Calculated properties

compound & space group & theory & result \\
\hline
Ba$_{3}$Cd$_{5}$HgP$_{6}$ & P31m, No. 157 & a fit to the RPA's screening (on r²SCAN's bands) & inverse range of the screening 1.23 Å⁻¹ \\
Br$_{4}$KRbZn & Cmcm, No. 63 & DFT-r2SCAN & net moment 0.00 μB per atom \\